DFT results

HSE06 run on InCa3N (No. 221) finished: K0 = 51 GPa
PBEsol run on AuInBa2As2 (No. 187) finished: K0 = 46 GPa
SevenNet-0 (machine-learned potential) run on Sr3PbSe4 (P4/mmm) finished: K0 = 41 GPa
PBEsol run on ScYRb2Se4 (No. 10) finished: K0 = 41 GPa
SevenNet-0 (machine-learned potential) run on LuLaZnSiO6 (No. 146) finished: K0 = 160 GPa
PBEsol run on GeTiO3 (No. 148) finished: K0 = 39 GPa
PBEsol run on BeBaPH (No. 156) finished: K0 = 64 GPa
PBEsol run on SnCdNaK (No. 216) finished: K0 = 26 GPa
PBEsol run on NiMoTi2 (No. 123) finished: K0 = 175 GPa
PBEsol run on LaLuTa2O8 (C2) finished: K0 = 156 GPa
PBEsol run on GaAlPSb (P-4m2) finished: K0 = 66 GPa
HISS run on Mg5Cd3C4 (P-43m) finished: K0 = 107 GPa
r2SCAN run on CuHg2GaS4 (I-4) finished: K0 = 70 GPa
HSE06 run on KBeSb (P-6m2) finished: K0 = 33 GPa
HSE06 run on Sc2GeC (No. 160) finished: K0 = 107 GPa
SevenNet-l3i5 (machine-learned potential) run on ZrMgNa2Te4 (No. 10) finished: K0 = 31 GPa